Q: What does DFT (r2SCAN) give for PbBi2TiO6 (R32) (at 6 GPa)?
A: The average volume per atom is 15.3 A^3/atom.

Q: What does DFT (PBEsol) give for KSbHf2O6 (I-42m)?
A: The average volume per atom is 13.1 A^3/atom.